DFT results

| Crystal | System | Theory | Remark | Minimum segregation energy over all sites, relative to the most stable bulk Cu site (negative if bound) [eV] |
|---|---|---|---|---|
| O at the Σ9 (221)[1-10] symmetric tilt grain boundary in fcc Cu | 1.3 solute atoms per nm² | RPBE | the same calculation in r2SCAN missed its lab check | -0.76 |